the reaction Cu(hfac)2* → Cu(hfac)* + hfac* on Al/Cu-terminated θ-CuAl2(101) (hfac: hexafluoroacetylacetonate) was studied in harmonic transition-state theory on optB88-vdW//rev-vdW-DF2 (remark: the same calculation in rev-vdW-DF2 missed its lab check on barriers; the surface itself rearranges; the program warned about an electronic state; it probably has a faster way to split; no saddle was found on the path; further bonds break past the saddle), where its log10 of the backward rate constant in site⁻¹ s⁻¹ at 300 °C and unit coverages equals 2.0.
The removal of one surface atom as TaF2(g) on cubic TaN(100) + 20.8 F/nm² (adsorbed on the bare surface) (0.77 nm² supercell) was studied in r2SCAN+rVV10 (remark: not checked against measurements; a rebuilt layer, which a real surface needn't reach; an upper bound; r2SCAN+rVV10's magnetism here may be an artefact; the slab may be too thin; the starting surface has a lower form), where its removal energy at the easiest site found, with any ligands taken from the surface equals 5.83 eV.
SiH₂I₂(ads) → SiH₂I(ads) + I(ads) on Si-terminated tetragonal MoSi₂(112), CO-precovered at 9.7 nm⁻² (supercell area of 1.24 nm²) was studied in harmonic transition-state theory on rev-vdW-DF2 (remark: this method missed its lab check on clean surfaces' barriers; the surface itself rearranges; the layer rearranges into a lower form than its reference; an adsorbed state may be short-lived; the layer has a lower arrangement that the search missed; the barrier may be too high, as the path starts above the reactants' lowest state; counts from the reactant's rearranged layer; the top may be too high, as its layer is in a higher form than the reactant's; may include a further rebuilding of the surface), where its 200 °C forward rate constant, log10(k/s⁻¹) equals -9.9, its 300 °C forward rate constant, log10(k/s⁻¹) equals -6.1 and its 400 °C forward rate constant, log10(k/s⁻¹) equals -3.4.
Within optB86b-vdW on r2SCAN geometries, Sb diffusion by exchange with a vacancy in AlSc [Pm3̄m, #221] (at a Sc lattice site with a paired Sc vacancy, rich limits bounded by the pure elements or by spontaneously forming vacancies, no competing compounds included) (remark: the same calculation in r2SCAN missed its lab check; the whole cell distorts, so it may depend on the cell's size; may not be converged with the cell's size; an upper bound; diffusion in real samples may be far faster) is found to have a Sc-rich activation energy for diffusion via equilibrium vacancies of 1.69 eV and an Al-rich activation energy for diffusion via equilibrium vacancies of 0.74 eV.
Within HSE06 ΔSCF on r2SCAN+rVV10 geometries, a C atom (in C12H29N3Ta; bonded to 2 H, N and C; one of 4 alike) of reacted Ta(NtBu)(NEt2)3 (split into C12H29N3Ta (on Si) and C4H10N (on Si)) on adsorbate-free Si(100) with buckled Si-Si dimers in a p(2×2) arrangement (surface concentration Γ = 0.42 nm⁻²) (remark: not checked against measurements; other products may be lower) is found to have a core-level C 1s binding-energy shift (relative to C bonded to 2 H, N and C in gaseous Ta(NtBu)(NEt2)3, a mean over 6 such atoms) of 0.58 eV.
Within RPBE//rev-vdW-DF2, the reaction Co(CO)₂* → Co(CO)* + CO* on Al/Co-terminated CoAl(110) precovered with 5.5 AlCl per nm² (supercell area of 0.91 nm²) (remark: the layer rearranges into a higher form than its reference, and a lower one may exist; no saddle, as the path falls straight to the products) is found to have an energy barrier of the proposed pathway from the adsorbed reactant of 0.23 eV.
Al on Zn's site in ZnInGaO4 [R3m] (ordered model, charge +1, no free-carrier scattering, 1e20 defects/cm³) was studied in r2SCAN + T-matrix and Boltzmann transport (remark: this method missed its lab check on dopants that give free carriers; the real, disordered material conducts heat much less well), where its mean phonon-defect scattering rate at 1.5 THz (mass perturbation only) equals 0.17 ns⁻¹.
Within ωB97X-D3(BJ), the transition state of the gas-phase ligand exchange TiH(N(CH3)2)2Cl + SiH4 → TiH2(N(CH3)2)2 + SiH3Cl (step 1 of 2 on the singlet surface) is found to have a d(Si–Cl) for the bond formed by the reaction of 2.23 angstrom and a Mayer bond order (MBO) of the Si–Cl bond created during the reaction of 0.75.
Within optB88-vdW//rev-vdW-DF2, Sc(cyclo[CCHCHCHCH])(Me-amd)Cp adsorbed on Sc/Si-terminated ScSi(010) (axes c < a < b) (Me-amd: N,N'-dimethylacetamidinate) (remark: the same calculation in rev-vdW-DF2 missed its lab check; an adsorbate's ring lies on the surface, and has nearly left its metal) is found to have an E_form using solid Sc and CH₄, NH₃ and H₂ gases as references of 9.47 eV.
the Σ11 (332)[1-10] symmetric tilt grain boundary in rock-salt HfN was studied in PBEsol + Landauer transport (remark: the same calculation in r2SCAN missed its lab check on pure metals' clean boundaries; may depend on the cell's size), where its specific resistance equals 1.71 fΩ m², its average reflection probability R equals 67.0 % and its Landauer G/A equals 0.3922 ×10¹⁵ S/m².
Within harmonic transition-state theory on RPBE//rev-vdW-DF2, Si₂H₆* dissociation into SiH₃SiH₂* and H* on the Si-terminated (112) surface of tetragonal WSi₂ with 8.0 preadsorbed Cl atoms per nm² (supercell area of 1.24 nm²) (remark: the layer has a lower arrangement that the search missed; the saddle has no imaginary mode on a rigid slab; the surface itself rearranges; may include a further rebuilding of the surface; any barrier to entering the layer is left out) is found to have a log10 of the reactive uptake coefficient at 300 °C, excluding site blocking by the layer of -20.3.
an adlayer of atomic O on Al/Cu-terminated η2-CuAl(001) (axes b < c < a) (1.23 nm² cell) was studied in rev-vdW-DF2 (remark: not checked against measurements), where its adsorbate formation energy averaged over the layer, 0.8 nm⁻², with the chemical potential set by O₂(g) equals -3.71 eV.
Within r2SCAN+rVV10, the band of the umbrella of CH3 bonded to Si (3 modes per cell) at the reacting site after the step SiMe3(NMe2) → SiMe3* + NMe2* on bare Ag(111) (1.2 nm² cell) (remark: such values missed their lab check in r2SCAN+rVV10; the product may have lower forms) is found to have a lowest harmonic frequency in the band of 1243 1/cm and a harmonic frequency ω of the band's highest-frequency mode of 1258 1/cm.
Within r²SCAN, the Si_C-Si_C complex in 4H-CSi [P6₃mc, #186] (4H polytype, charge +1, Cs symmetry, atom: the defect's Si, with 4 Si as neighbours) is found to have a highest local vibrational mode (LVM) frequency with only this atom allowed to move of 523 1/cm, a single-atom vibrational frequency along the axis of intermediate stiffness with all other atoms frozen of 512 1/cm and an Einstein wavenumber along the softest principal axis (all other atoms fixed) of 397 1/cm.
Within r2SCAN+rVV10//rev-vdW-DF2, the reaction Ir(C2H4)2(acac)* → Ir(C2H4)(acac)* + C2H4* on Ir(100) (acac: acetylacetonate) (remark: the same calculation in rev-vdW-DF2 missed its lab check; it probably has a faster way to split) is found to have a reaction barrier measured from the adsorbed reactant of 0.19 eV and an apparent activation energy relative to the gas-phase reactant of -4.09 eV.
S on O's site next to interstitial Cu in monoclinic HfO2 [P21/c] (charge 0, spin 1/2, on the O site with 3 Hf at a mean 2.08 Å, about C1 symmetry, nucleus: Hf with 7 O at 2.08 to 2.28 Å and 1 Cu at 2.65 Å, 2.65 Å from the atom with the most spin) was studied in DD-PBE0 on HSE06 geometries (remark: hardly checked against measurements for such a metal; this charge is never the stable one; the orbital term is left out, and may be large; the isotropic part lacks core polarization), where its ¹⁷⁷Hf Fermi contact hyperfine interaction equals 31.9 MHz and its ¹⁷⁷Hf anisotropic hyperfine parameter b (A∥ = a + 2b) equals 8.74 MHz.
interstitial O near the interface of SiO2 on the polar faces of GaN (0.2 Å into the GaN from interface 1, the Ga face, (0001), of GaN against SiO2, bonded to 4 Ga at charge +2, bonded to 3 Ga at charge -2) was studied in HSE06 (remark: one site in one model; includes a wider rearrangement of the stack; the defect moves or rebonds away from this site; its depth differs with its charge; this method missed its lab check), where its position of the vertical +2 → +1 level above the top of the valence band of GaN equals 1.98 eV, its Franck-Condon relaxation energy in charge state +1 after the vertical transition from +2 equals 0.99 eV, its position of the vertical +1 → +2 level above the top of the valence band of GaN equals -0.14 eV, its Franck-Condon relaxation energy in charge state +2 after the vertical transition from +1 equals 1.12 eV and its mass-weighted atomic displacement on charge capture or emission, ΔQ (+2/+1) equals 8.8 amu^½ Å.
Within r²SCAN, an O atom (bonded to 2 In and 1 Ga; 2.49 Å from the defect) at interstitial H (charge -1; as H on metal; nearest metals Zn at 1.6 Å, Ga at 1.8 Å, In at 3.1 Å, In at 3.3 Å and In at 3.3 Å) in amorphous 3:1:1 indium-gallium-zinc oxide (remark: not checked against measurements; a learned potential made the glass; usually not the lowest form at this charge; without the cell's charged background, about 0.2 eV higher per unit of positive charge; with the core hole its sign may differ) is found to have an O 1s XPS binding energy shift (initial-state approximation) referenced to the mean of all O sites in the defect-free film of -0.23 eV and an O 1s binding energy shift without final-state effects, relative to the same atom in the absence of the defect of -0.29 eV.
Within LAK on r2SCAN geometries, an O atom (bonded to 1 In and 3 Zn; 2.59 Å from the defect) at an O vacancy with one H 2.2 Å away (charge -1; as H on metal; the missing O was bonded to 2 In and 1 Zn; the metals nearest to the vacant site are Zn at 1.7 Å, In at 1.7 Å, In at 1.9 Å, Zn at 3.1 Å and Zn at 3.5 Å) in amorphous InZnO_x (In/Zn = 1/1) (remark: such values missed their lab check; a learned potential made the glass; it may ionize in a larger cell; metals trap two of the electrons, and in HSE06 such forms are almost never as stable as charge +1) is found to have a ¹⁷O quadrupole coupling C_Q (eQV_zz/h) of 3.53 MHz.
the aqueous half-reaction [Ce(C6H5O7)(H2O)5]⁺ + H2O + e⁻ ⇌ [Ce(C6H5O7)(H2O)6] (ligand, in any protonation state: citrate) was studied in LC-ωPBE-D3(BJ)/SMD//B3LYP-D4 with no outer waters and a literature proton hydration energy (remark: the same calculation in ωB97M-V/SMD missed its lab check; the method's mean absolute error on like measurements is 0.44 V), where its standard-state reduction potential referenced to SHE equals 1.72 V.
Within r2SCAN on HSE06 geometries, the Y_Zr-F_O complex in zircon (O₄SiZr) (charge +1, spin 1/2, about C1 symmetry, nucleus: Y with 7 O at 2.15 to 2.62 Å and 1 F at 2.34 Å, part of the defect, 2.62 Å from the atom with the most spin) is found to have a spin-up minus spin-down electron count in the atom's Voronoi cell of 0.001 electrons.
Within RPBE+D4, Sb substituting for Si at the coincidence interface of Si-terminated CoSi2(111) with two sheets of graphene (one solute atom per 1.10 nm², matched at 3:7 surface cells, rotated by 10.9°, graphene strained by 0.1% and 0.1%) (remark: not checked against measurements; an idealized interface, with no sites tried inside the graphene) is found to have a lowest segregation energy, referenced to a substitutional site in bulk CoSi₂ (negative values favour segregation) of -2.33 eV.
Within r²SCAN, a Zn atom (bonded to 4 O; 3.51 Å from the defect) at an O vacancy holding two H (charge 0; as two H on metals; the missing O was bonded to 3 In and 1 Zn; nearest metals In at 1.7 Å, Zn at 2.3 Å, In at 2.4 Å, In at 2.7 Å and In at 3.6 Å) in amorphous In-Zn oxide (In:Zn = 1:3) (remark: such values missed their lab check; a learned potential made the glass) is found to have a ⁶⁷Zn quadrupole coupling constant (C_Q) of -12.3 MHz and a quadrupolar asymmetry of 0.47.
The band of the skeletal bend at N bonded to two C and two Ru (mixed with the skeletal bend at Ru bonded to N and 9 Ru; torsion of CH3 bonded to N; the lower in wavenumber of 2 such; one mode per cell) at the reacting site after the step Ta(NMe2)5 → Ta(NMe2)4* + NMe2* on bare Ru(0001) (1.0 nm² cell) was studied in r2SCAN+rVV10 (remark: not checked against measurements; the product may have lower forms), where its IR band intensity per simulation cell (electric field along the surface normal) equals 1.0 km/mol.
An O atom (neighbours Ga at 1.86 Å (which has 4 O), Ga at 2.01 Å (5 O), Zn at 2.07 Å (4 O), Zn at 2.37 Å (4 O)) in amorphous Ga-Zn oxide (Ga:Zn = 1:2) (defect-free, quenched sample 3, 1 eV broadening, energy scale calibrated to ZnO's measured peak) was studied in r2SCAN with a full core hole (remark: not checked against measurements; a learned potential made the glass), where its O K-edge absorption cross section at the 1st of 2 peaks equals 1.36 Mb and its X-ray absorption cross-section σ at the 2nd of 2 O K-edge peaks equals 0.58 Mb.
rhodium interstitial in amorphous Hf₂Si₂O₅N₂ (+1 charge state, average over supercells) was studied in r²SCAN (remark: not checked against measurements; a learned potential made the glass), where its energy barrier to migrate 10 Å from the most stable site equals 2.03 eV.
RuH₂(PF₃)* dissociation to RuH(PF₃)* + H* on the RuAl(110) surface exposing both Al and Ru was studied in r2SCAN+rVV10//rev-vdW-DF2 (remark: this method puts whole depositions too far uphill; a ligand is bound by another atom than usual; the slab's lower magnetic state isn't used), where its energy of reaction with all species adsorbed separately equals -0.43 eV.
N-site Ag in AlTi2N [No. 194] was studied in r²SCAN (remark: not checked against measurements), where its defect formation energy of dissolved Ag, chemical potentials set by bulk Ag and N₂ equals 10.23 eV.
The etch reaction PdCl2(s) + DME(g) → PdCl2(DME)(g) (DME = 1,2-dimethoxyethane) of bulk solid PdCl₂ [Pnnm] was studied in rev-vdW-DF2//r2SCAN+rVV10 (remark: only r2SCAN+rVV10 has a lab check's verdict), where its energy change of the overall reaction per etched atom equals 0.87 eV.
SiH₃N(CH₃)₂ adsorbed on the Co/Si-terminated (100) surface of CoSi at an acetylacetonate precoverage of 2.6 nm⁻² (1.56 nm² cell, acac: acetylacetonate) was studied in optB88-vdW//rev-vdW-DF2 (remark: the same calculation in rev-vdW-DF2 missed its lab check on clean surfaces; it may split as it lands), where its E_ads (negative if bound) equals -0.55 eV.
Within HISS, the F_O defect in sinoite (N₂OSi₂) (M_tot = 0 μ_B at q = +1, M_tot = 1 μ_B at q = 0) (remark: one charge is never the lowest (negative U)) is found to have a mass-weighted structural difference ΔQ = (Σ m_i ΔR_i²)^½ between charge states +1 and 0 of 5.58 amu^½ Å and a max. atomic displacement, +1/0 of 0.97 angstrom.
The band of the In-O stretch of O bonded to Hf and three In (mixed with the In-O stretch of O bonded to Hf and two In; symmetric Hf-Cl stretch of Cl bonded to Hf; one mode per cell) at the reacting site after the step HfCl4 → HfCl3* + Cl* on bare bixbyite In2O3(111) (1.8 nm² cell) was studied in PBEsol (remark: such values missed their lab check in r2SCAN+rVV10; the product may have lower forms; less sure, as it couples to atoms that were held), where its harmonic vibrational wavenumber ν̃ equals 361 1/cm.